Computed values

With PBE, we obtain for NiNbSi(110) surface (#216) (5.9 Å thick) a workfunction of 4.6 eV.
Calculations on Nb₃Zr₂Si₂N₃ (#8) with LDA (remark: doubtful: it includes the strain energy of another functional's geometry) yield a formation energy per atom of -1.3 eV/atom.
Calculations on B₄N₃P(010) surface (#8) (4.1 Å thick) with HSE06@PBE yield an E_vac − E_CBM of 4.1 eV.
With PBE, we obtain for polar orthorhombic ZrO₂(100) surface (7.9 Å thick) an E_vac − E_CBM of 3.6 eV. When ZrO2 (phase not stated) is measured, the electron affinity is 2.07 eV.
With PBEsol, we obtain for Co₂BaAs₂ (#139) a density of electronic states g(E) within roughly 0.2 eV on either side of the Fermi level of 0.884 states/eV per atom, a degree of spin polarisation around EF of 26.66 % and a largest single-site spin moment (m_max) of 0.317 μ_B.
Calculations on Hg₄Pt (#229) with TPSS yield a density of electronic states g(E) within roughly 0.4 eV on either side of the Fermi level of 0.201 states/eV per atom.
With LDA, we obtain for Cu₂NI (#119) a density of electronic states g(E) within roughly 0.2 eV on either side of the Fermi level of 0.668 states/eV per atom and a Fermi-surface average of vF of 3.562 10⁵ m/s.
Calculations on a neutral Ti vacancy defect (Vac(Ti)) in TiLi₅P₃ (#2) (36-atom simulation cell) with PBE yield a net μ_spin per cell of 2.099 μ_B and a largest single-site spin moment (m_max) of 0.344 μ_B.